evGW0@r²SCAN predicts that ordered Ba0.25Sr0.75O2 [Pmm2, No. 25] has an E_onset (α = 10 μm⁻¹) of 7.221 eV, a reflectivity at 589 nm of 5.257 %, a refractive index at a wavelength of 589 nm of 1.595, an extinction coefficient at 589 nm of 0.000, a refractive index at a wavelength of 193 nm of 1.792 and an extinction coefficient at 193 nm of 0.125.